Computed values

When Ti₂PdNi₃Al₂ in P4̄m2 is calculated with MACE-MPA-0 (machine-learned potential), the formation energy is -0.64 eV per atom.